The (111) facet of bcc Fe (4.9 Å slab) was studied in DFT (PBE), where its magnetic moment equals 2.55 μB/atom. As1 Cd2 Cl1 [#156] was studied in DFT (PBE), where its volume equals 31.0 Å³/atom. The (110) facet of Ag1 Al2 Ni1 Ru1 [#107] (8.4 Å slab) was studied in DFT (PBE), where its work function equals 4.79 eV. The neutral Al vacancy (next to 3 As and 1 Sb) in Al3 As1 P1 Sb1 [#156] (24-atom host supercell) was studied in DFT (PBE), where its theoretical widest gap near the Fermi level equals 0.553 eV and its theoretical gap between filled and empty levels equals 0.000 eV.